Simulation summary

With MACE-MPA-0 (machine-learned potential), we obtain for AlCu3Pt in Imm2 (+3.38% shear strain between [001] and [100]) a total energy per atom referenced to zero strain of 2.404 meV per atom and a shearing stress of 1.738 GPa.

Calculations on ordered CoGa0.8Al0.2 in P4/mmm (-1.5% uniaxial strain along [110]) with PET-OMat-S (machine-learned potential) yield a total energy per atom referenced to zero strain of 1.387 meV per atom and a σ_uniaxial (tensile > 0) of -2.377 GPa.

Calculations on Hg3SSe2 in P3m1 (+2% uniaxial strain along [0001]) with DFT-r2SCAN yield a total energy per atom referenced to zero strain of 2.110 meV per atom and a σ_uniaxial (tensile > 0) of 1.211 GPa.

With SevenNet-l3i5 (machine-learned potential), we obtain for ullmannite-type BiIrSe (+1.6% uniaxial strain along [111]) a total energy per atom referenced to zero strain of 1.716 meV per atom and a σ_uniaxial (tensile > 0) of 1.597 GPa.

Calculations on A15 V3Ir in Pm-3n (+3% shear strain between [110] and [001]) with DFT (LDA) yield a total energy per atom referenced to zero strain of 3.960 meV per atom and a shearing stress of 3.273 GPa.

With PET-OMat-S+D3(BJ) (machine-learned potential), we obtain for Cu3K2RbP2 in R-3m (+1.5% uniaxial strain along [11-20]) a total energy per atom referenced to zero strain of 0.547 meV per atom and a σ_uniaxial (tensile > 0) of 0.498 GPa.

With PET-OMat-S+D3(BJ) (machine-learned potential), we obtain for rock-salt RbF (+2% uniaxial strain along [110], other dimensions held) a total energy per atom referenced to zero strain of 1.238 meV per atom and a σ_uniaxial (tensile > 0) of 0.857 GPa.

Calculations on L21 AlFeCo2 (+0.8% biaxial strain in the (110) plane) with PET-OMat-S (machine-learned potential) yield a total energy per atom referenced to zero strain of 1.799 meV per atom and an average in-plane stress (tensile positive) of 3.082 GPa.

With PET-MAD-S 1.6 (machine-learned potential), we obtain for ordered Cd0.5Hg0.5S0.75Se0.25 in Pm (-2.25% biaxial strain in the (010) plane, other dimensions held) a total energy per atom referenced to zero strain of 10.52 meV per atom and an average in-plane stress (tensile positive) of -2.928 GPa.

With DFT-PBEsol, we obtain for TiMgF6 in P-31c (+3% uniaxial strain along [0001], other dimensions held) a total energy per atom referenced to zero strain of 3.379 meV per atom and a σ_uniaxial (tensile > 0) of 2.934 GPa.

With PET-OMAD-S (machine-learned potential), we obtain for Al3Rh4Mg in Cmmm (+1.5% biaxial strain in the (001) plane) a total energy per atom referenced to zero strain of 5.844 meV per atom and an average in-plane stress (tensile positive) of 4.593 GPa.

With HISS, we obtain for NiCo2Ta in I-4m2 (+1.5% shear strain between [100] and [001]) (remark: doubtful) a total energy per atom referenced to zero strain of 1.234 meV per atom and a shearing stress of 2.045 GPa.

Calculations on Nb5B6 in Cmmm (+1% biaxial strain in the (001) plane) with MACE-MPA-0 (machine-learned potential) yield a total energy per atom referenced to zero strain of 4.124 meV per atom and an average in-plane stress (tensile positive) of 5.981 GPa.

With PET-OMAD-S+D3(BJ) (machine-learned potential), we obtain for 3R-CuYO2 (+1% biaxial strain in the (0001) plane) a total energy per atom referenced to zero strain of 1.869 meV per atom and an average in-plane stress (tensile positive) of 1.991 GPa.

Calculations on post-perovskite MgSiO3 (-1.2% uniaxial strain along [100]) with DFT-r2SCAN yield a total energy per atom referenced to zero strain of 2.476 meV per atom and a σ_uniaxial (tensile > 0) of -7.709 GPa.

With DFT (LDA), we obtain for WZ InAs (+1.6% biaxial strain in the (10-10) plane) a total energy per atom referenced to zero strain of 4.544 meV per atom and an average in-plane stress (tensile positive) of 1.690 GPa.

Calculations on Sn2La2O7 pyrochlore (+1.5% shear strain between [001] and [110]) with PET-OMat-S+D3(BJ) (machine-learned potential) yield a total energy per atom referenced to zero strain of 0.817 meV per atom and a shearing stress of 1.243 GPa.

Calculations on Ag6Ti2HfMg3 in Cmmm (+2% uniaxial strain along [100], other dimensions held) with MACE-MPA-0 (machine-learned potential) (remark: doubtful: it relaxed to a cell whose proportions differ from the given one's by over 8%) yield a total energy per atom referenced to zero strain of 2.697 meV per atom and a σ_uniaxial (tensile > 0) of 2.289 GPa.

Calculations on ordered Ge0.5Si3.5C in R3m (-1% biaxial strain in the (11-20) plane) with SevenNet-0 (machine-learned potential) yield a total energy per atom referenced to zero strain of 2.005 meV per atom and an average in-plane stress (tensile positive) of -2.004 GPa.

With DFT-r2SCAN, we obtain for Pb5SnSe6 in P-3m1 (+3% biaxial strain in the (11-20) plane, other dimensions held) (remark: doubtful: two programs disagree under PBEsol) a total energy per atom referenced to zero strain of 18.29 meV per atom.

Calculations on InHgAsSe in R3m (+1.12% shear strain between [1-100] and [11-20]) with DFT-PBEsol yield a total energy per atom referenced to zero strain of 0.234 meV per atom and a shearing stress of 0.251 GPa.

With MACE-MPA-0 (machine-learned potential), we obtain for wolframite-type NbFeO4 (-1% biaxial strain in the (001) plane) a total energy per atom referenced to zero strain of 2.005 meV per atom and an average in-plane stress (tensile positive) of -2.880 GPa.

With rev-vdW-DF2, we obtain for SnAs4Se7 in P-3m1 (+2.4% uniaxial strain along [11-20], other dimensions held) a total energy per atom referenced to zero strain of 4.211 meV per atom and a σ_uniaxial (tensile > 0) of 2.377 GPa.

With PET-OMat-S (machine-learned potential), we obtain for ZnBeCu4Ge2Se6Te2 in Pm (+1.6% biaxial strain in the (001) plane) a total energy per atom referenced to zero strain of 4.122 meV per atom and an average in-plane stress (tensile positive) of 1.767 GPa.

With PET-MAD-S 1.6 (machine-learned potential), we obtain for Rb2GeClBr5 in I4mm (+2.4% biaxial strain in the (001) plane, other dimensions held) a total energy per atom referenced to zero strain of 2.991 meV per atom and an average in-plane stress (tensile positive) of 0.594 GPa.

Calculations on Ni2Y7TeSe in Imm2 (+1% uniaxial strain along [001], other dimensions held) with MACE-MPA-0 (machine-learned potential) yield a total energy per atom referenced to zero strain of 0.661 meV per atom and a σ_uniaxial (tensile > 0) of 0.820 GPa.

Calculations on Pb5SSe4 in C2/m (-1% biaxial strain in the (001) plane) with GFN1-xTB (tight binding) yield a total energy per atom referenced to zero strain of 2.183 meV per atom and an average in-plane stress (tensile positive) of -1.417 GPa.

Calculations on CdSe in Fm-3m (+3.6% shear strain between [110] and [001]) with DFT-r2SCAN yield a total energy per atom referenced to zero strain of 2.878 meV per atom, a shearing stress of 1.104 GPa and a Fermi velocity averaged over the Fermi surface of 3.007 10⁵ m/s.

Calculations on AgAuZnSiS4 in I-4 (+1% biaxial strain in the (001) plane) with DFT-PBEsol yield a total energy per atom referenced to zero strain of 0.758 meV per atom and an average in-plane stress (tensile positive) of 0.642 GPa.

With r²SCAN+D3(BJ), we obtain for demicheleite-(Br) (BiSBr) (+3.6% biaxial strain in the (010) plane, other dimensions held) a total energy per atom referenced to zero strain of 8.342 meV per atom and an average in-plane stress (tensile positive) of 1.225 GPa.

Calculations on HfV2Ta6C6 in Immm (-1.2% biaxial strain in the (010) plane) with DFT-PBEsol yield a total energy per atom referenced to zero strain of 5.627 meV per atom and an average in-plane stress (tensile positive) of -6.171 GPa.

With PET-MAD-S 1.6 (machine-learned potential), we obtain for V2TaSi6 in C222 (-1.5% biaxial strain in the (001) plane) a total energy per atom referenced to zero strain of 7.923 meV per atom and an average in-plane stress (tensile positive) of -6.673 GPa.